Crystal & Symmetry & Case & Method & Remark & Result \\
\hline
LiB$_{13}$C$_{2}$ & #74 & aluminum-on-carbon substitution (AlC) & r²SCAN with HSE06 band edges & - & ZPL (h⁺ capture at q = -1) 2.27 eV; E$_{rel}$ (h⁺ capture at q = -1) 0.80 eV; mean phonon energy of the q → q + 1 hole-capture transition with q = -1 94 meV; classical hole capture barrier from the configuration coordinate diagram (initial charge -1) 0.68 eV; peak emission energy E$_{em}$ for hole capture at charge -1 (if radiative) 1.47 eV; emission FWHM at 300 K for hole capture in charge state -1 0.66 eV \\
Li6NBr3 & Ibca & N vacancy, site 8b at 0.25 0.25 0.25, in the growth that favours it most & r²SCAN with HSE06 band edges & further charges may be stable & E$_{form}$ at the VBM (q = +3) -3.29 eV; E$_{form}$ at the VBM (q = +2) -2.22 eV; E$_{form}$ at the VBM (q = +1) -1.15 eV \\
Cu$_{2}$HgSiSeS$_{3}$ & #31 & statistically disordered mixed crystal & HSE06 & - & calculated band-gap energy 1.48 eV \\
Ba2Hf3O8 & C2/m & Ba on Hf's site, site 4h at 0 0.26 0.5 & HSE06 & - & (−1/−2) thermodynamic transition level above the valence band edge 1.35 eV; (−1/−2) thermodynamic transition level below the conduction band edge 4.35 eV \\